unsupported 8-cation-layer Hf0.5Zr0.5O2 (-111) slab cleaved from the monoclinic P21/c phase, alternating Hf/Zr layers, 4 substitution(s) of 2 F for one O per 44 Å² cell on each side; r²SCAN+rVV10 (remark: not checked against measurements); mean cation–anion bond length in cation layer 1 (numbered from the surface, average of the two faces): 2.107 angstrom; mean cation–anion bond length in cation layer 2 (numbered from the surface, average of the two faces): 2.133 angstrom; mean cation–anion bond length in cation layer 3 (numbered from the surface, average of the two faces): 2.132 angstrom; mean cation–anion bond length in cation layer 4 (numbered from the surface, average of the two faces): 2.134 angstrom